the reaction SiH3Cl* → SiH2Cl* + H* on Si-terminated CoSi2(111) precovered with 2.7 Me-amd per nm² (1.49 nm² cell, Me-amd: N,N'-dimethylacetamidinate) was studied in r2SCAN+rVV10//rev-vdW-DF2 (remark: the same calculation in rev-vdW-DF2 missed its lab check on clean surfaces' barriers; the layer has a lower arrangement that the search missed; any barrier to entering the layer is left out; DFT didn't follow the whole path), where its transition-state energy referenced to the vapour-phase reactant equals -0.19 eV.
Within rev-vdW-DF2, the reaction chd* → cyclo[CH2CHCHCHCHCH]* + H* on Ir(111) precovered with 1.9 (EtCp) per nm² (1.61 nm² cell, chd: 1,3-cyclohexadiene) (remark: this method missed its lab check on clean surfaces' barriers; any barrier to entering the layer is left out) is found to have a transition-state energy referenced to the vapour-phase reactant of -1.63 eV.
Within optB88-vdW//rev-vdW-DF2, the reaction CoH(PF3)4* → Co(PF3)4* + H* on Co/Si-terminated CoSi(100) precovered with 20.5 Co per nm² (1.56 nm² cell) (remark: the same calculation in rev-vdW-DF2 missed its lab check on clean surfaces' barriers) is found to have a transition-state energy referenced to the vapour-phase reactant of -0.78 eV.
the dissociation of adsorbed MoO2I2 into adsorbed MoOI2 and O on Si-precovered Mo(321) (5.4 Si atoms per nm²) (slab area 1.11 × 10⁻¹⁴ cm² per cell) was studied in rev-vdW-DF2 (remark: this method missed its lab check on clean surfaces' barriers), where its transition-state energy referenced to the vapour-phase reactant equals -4.15 eV and its E_TS(covered) − E_TS(clean), both relative to the gas phase equals 2.72 eV.
Within RPBE//rev-vdW-DF2, the reaction TiCpCl3* → TiCpCl2* + Cl* on Al-terminated γ-TiAl(110) precovered with 7.3 CH3 per nm² (1.37 nm² cell) (remark: the surface itself rearranges; counts from the reactant's rearranged layer; any barrier to entering the layer is left out) is found to have a transition-state energy referenced to the vapour-phase reactant of 2.20 eV.
Within RPBE//rev-vdW-DF2, the formation of CH3C(CH2)(CH3)NH2* and H* from (CH3)3CNH2* on the Ru(0001) slab with Cp preadsorbed at a surface density of 1.9 nm⁻² (slab area 1.59 × 10⁻¹⁴ cm² per cell) (remark: any barrier to entering the layer is left out) is found to have a transition-state energy referenced to the vapour-phase reactant of 1.17 eV.
Within r2SCAN+rVV10//rev-vdW-DF2, the reaction Ti(CH3CH(CH3)O)4* → Ti(CH3CH(CH3)O)3* + CH3CH(CH3)O* on Si-terminated C54-TiSi2(111) precovered with 13.2 H per nm² (1.82 nm² cell) (remark: the same calculation in rev-vdW-DF2 missed its lab check on clean surfaces' barriers; the layer has a lower arrangement that the search missed; the saddle has no imaginary mode on a rigid slab; the surface itself rearranges; the search may have missed a lower arrangement of the layer; may include a further rebuilding of the surface; any barrier to entering the layer is left out) is found to have a transition-state energy referenced to the vapour-phase reactant of -0.41 eV.
the reaction Ni(tmeda)Cl2* → Ni(tmeda)Cl* + Cl* on Ni/Si-terminated NiSi(111) precovered with 5.2 Cl per nm² (1.54 nm² cell, tmeda: tetramethylethylenediamine) was studied in RPBE//rev-vdW-DF2 (remark: the layer rearranges into a higher form than its reference, and a lower one may exist; the search may have missed a lower arrangement of the layer; any barrier to entering the layer is left out; may be bound too weakly, as this method favours another spin), where its transition-state energy referenced to the vapour-phase reactant equals 1.08 eV.
breakdown of RhCl(PF3)2* into RhCl(PF3)* and PF3* on an Rh(211) surface carrying a preadsorbed O layer of 7.9 atoms per nm² (slab area 1.78 × 10⁻¹⁴ cm² per cell) was studied in optB88-vdW//rev-vdW-DF2 (remark: the same calculation in rev-vdW-DF2 missed its lab check on clean surfaces' barriers; the barrier may be far too high, as the path may not begin at the reactant's lowest pose; the layer rearranges into a higher form than its reference, and a lower one may exist), where its transition-state energy referenced to the vapour-phase reactant equals -2.26 eV.
Within optB88-vdW//rev-vdW-DF2, Si3H8* → SiH3SiH2* + SiH3* on the Si-terminated HfSi(210) surface (b < c < a) (remark: the same calculation in rev-vdW-DF2 missed its lab check) is found to have a transition-state energy referenced to the vapour-phase reactant of -2.15 eV.
Within rev-vdW-DF2, the dissociation of adsorbed Pt(CH2CHCH2)2 into adsorbed Pt(CH2CHCH2)(CH2CHCH) and adsorbed H on the Si-terminated (011) surface of PtSi (b < a < c setting) precovered with 5.7 I per nm² (slab area 1.58 × 10⁻¹⁴ cm² per cell) (remark: this method missed its lab check on clean surfaces' barriers; only an estimate, as no saddle converged) is found to have a transition-state energy referenced to the vapour-phase reactant of 0.32 eV and an E_TS(covered) − E_TS(clean), both relative to the gas phase of 3.23 eV.
Within optB88-vdW//rev-vdW-DF2, the reaction AlCl3* → AlCl2* + Cl* on Al-terminated θ-CuAl2(001) precovered with 2.2 dmap per nm² (1.83 nm² cell, dmap: 1-dimethylamino-2-propoxide) (remark: the same calculation in rev-vdW-DF2 missed its lab check on clean surfaces' barriers; the layer rearranges into a higher form than its reference, and a lower one may exist) is found to have a transition-state energy referenced to the vapour-phase reactant of -1.61 eV.
the reaction Al(C2H5)2(MeCp)* → Al(C2H5)2* + (MeCp)* on Al-terminated D023-ZrAl3(110) was studied in RPBE//rev-vdW-DF2 (remark: a reactant or product has no intact minimum), where its transition-state energy referenced to the vapour-phase reactant equals 0.42 eV.
Within optB88-vdW//rev-vdW-DF2, the dissociation of adsorbed Al(N(CH3)2)2(Cp) into adsorbed Al(N(CH3)2)2 and adsorbed Cp on Al/Ru-terminated RuAl(110) (remark: the same calculation in rev-vdW-DF2 missed its lab check) is found to have a transition-state energy referenced to the vapour-phase reactant of -3.19 eV.
Within RPBE//rev-vdW-DF2, the surface reaction ScBr3(ads) → ScBr2(ads) + Br(ads) on Al/Sc-terminated Al3Sc(111) initially covered with CH3 at 8.6 per nm² (slab area 1.16 × 10⁻¹⁴ cm² per cell) (remark: the barrier may be too high, as the path starts above the reactants' lowest state; the saddle has no imaginary mode on a rigid slab) is found to have a transition-state energy referenced to the vapour-phase reactant of 1.90 eV.
SiH3Cl* → SiH2Cl* + H* on Ru/Si-terminated CsCl-type RuSi(110) with 13.4 O/nm² preadsorbed (slab area 0.97 × 10⁻¹⁴ cm² per cell) was studied in r2SCAN+rVV10//rev-vdW-DF2 (remark: the same calculation in rev-vdW-DF2 missed its lab check on clean surfaces' barriers; the layer has a lower arrangement that the search missed; the surface itself rearranges; counts from the reactant's rearranged layer; may include a further rebuilding of the surface), where its transition-state energy referenced to the vapour-phase reactant equals 1.17 eV.
Within r2SCAN+rVV10//rev-vdW-DF2, the reaction Ni(iPr-amd)2* → Ni(CH3CH(CH3)NC(CH3)NC(CH3)CH3)(iPr-amd)* + H* on Al/Ni-terminated NiAl(110) precovered with 0.6 iPr-amd per nm² (1.64 nm² cell, iPr-amd: N,N'-diisopropylacetamidinate) (remark: the same calculation in rev-vdW-DF2 missed its lab check on clean surfaces' barriers; any barrier to entering the layer is left out) is found to have a transition-state energy referenced to the vapour-phase reactant of -0.68 eV.
the reaction RhCl(CO)2* → Rh(CO)2* + Cl* on Si-terminated MnP-type RhSi(011) (axes b < a < c) precovered with 7.6 CH3 per nm² (slab area 1.58 × 10⁻¹⁴ cm² per cell) was studied in RPBE//rev-vdW-DF2 (remark: the barrier may be too high, as the path starts above the reactants' lowest state; the layer rearranges into a higher form than its reference, and a lower one may exist; the search may have missed a lower arrangement of the layer), where its transition-state energy referenced to the vapour-phase reactant equals 1.19 eV and its E_TS(covered) − E_TS(clean), both relative to the gas phase equals 3.13 eV.
Within r2SCAN+rVV10//rev-vdW-DF2, the elementary step SiCl3OH* → SiCl3* + OH* over the Si termination of Mo3Si(110) in the presence of preadsorbed oxygen (11.8 atoms/nm²) (slab area 1.35 × 10⁻¹⁴ cm² per cell) (remark: the same calculation in rev-vdW-DF2 missed its lab check on clean surfaces' barriers; the layer has a lower arrangement that the search missed; the surface itself rearranges; only an estimate, as no saddle converged) is found to have a transition-state energy referenced to the vapour-phase reactant of 0.91 eV and an E_TS(covered) − E_TS(clean), both relative to the gas phase of 1.12 eV.
Within optB88-vdW//rev-vdW-DF2, SiCl4(a) → SiCl3(a) + Cl(a) on Si-terminated t-WSi2(112) predosed to a coverage of 6.4 Br atoms/nm² (slab area 1.24 × 10⁻¹⁴ cm² per cell) (remark: the same calculation in rev-vdW-DF2 missed its lab check on clean surfaces' barriers; the layer has a lower arrangement that the search missed; the surface itself rearranges; counts from the reactant's rearranged layer; the top may be too high, as its layer is in a higher form than the reactant's) is found to have a transition-state energy referenced to the vapour-phase reactant of 1.44 eV.
the reaction Ni(CH2CHCH2)(Cp)* → Ni(CH2CHCH2)* + (Cp)* on Ni-terminated δ-Ni2Si(100) (axes b < a < c) precovered with 1.9 CH2CHCH2 per nm² (slab area 1.05 × 10⁻¹⁴ cm² per cell) was studied in r2SCAN+rVV10//rev-vdW-DF2 (remark: the same calculation in rev-vdW-DF2 missed its lab check on clean surfaces' barriers; the layer rearranges into a higher form than its reference, and a lower one may exist), where its transition-state energy referenced to the vapour-phase reactant equals -2.05 eV.